Simulation summary

Q: What does DFT (PBEsol) give for MgNiSn2 (Cmmm)?
A: The lowest zone-centre optic mode frequency (negative when imaginary) is 73.17 cm^-1.

Q: What does DFT (PBEsol) give for Hf$_{2}$CuIn (I4/mmm)?
A: The lowest zone-centre optic mode frequency (negative when imaginary) is 89.65 cm^-1.

Q: What does DFT (PBEsol) give for ζ-Ti$_{4}$N$_{3}$?
A: The lowest zone-centre optic mode frequency (negative when imaginary) is 91.67 cm^-1.

Task: estimate the MEAM (force field) result for Mn$_{2}$Fe$_{5}$Co (P3m1).
Answer: lowest zone-centre optic mode frequency (negative when imaginary) 41.28 cm^-1

Q: What does DFT (PBEsol) give for Li$_{2}$BaSiTe$_{4}$ (I$\bar{4}$2m)?
A: The lowest zone-centre optic mode frequency (negative when imaginary) is 42.05 cm^-1.

Q: What does PET-OMAD-S (machine-learned potential) give for barium chromate (I4$_{1}$/amd)?
A: The lowest zone-centre optic mode frequency (negative when imaginary) is 47.66 cm^-1.

Q: What does PET-OMAD-S (machine-learned potential) give for Sr$_{5}$AgZn$_{4}$ (P4/mmm)?
A: The lowest zone-centre optic mode frequency (negative when imaginary) is 36.98 cm^-1.

Task: estimate the SevenNet-0 (machine-learned potential) result for Sc$_{3}$MnAl$_{3}$Si$_{2}$ (P$\bar{6}$2m) (remark: not the ground state).
Answer: lowest zone-centre optic mode frequency (negative when imaginary) 101.3 cm^-1

Task: estimate the PET-OMat-S (machine-learned potential) result for YHfPt$_{4}$Ga$_{2}$ (P$\bar{6}$m2).
Answer: lowest zone-centre optic mode frequency (negative when imaginary) 56.56 cm^-1

Task: estimate the DFT (PBEsol) result for IrCo$_{4}$ (I4/mmm).
Answer: lowest zone-centre optic mode frequency (negative when imaginary) 111.7 cm^-1

Q: What does rev-vdW-DF2 give for Sn$_{5}$Ge$_{3}$O$_{8}$ (Pmm2)?
A: The lowest zone-centre optic mode frequency (negative when imaginary) is 49.52 cm^-1.

Q: What does MACE-MPA-0 (machine-learned potential) give for YTi2Co3 (P4/mmm)?
A: The lowest zone-centre optic mode frequency (negative when imaginary) is 76.35 cm^-1.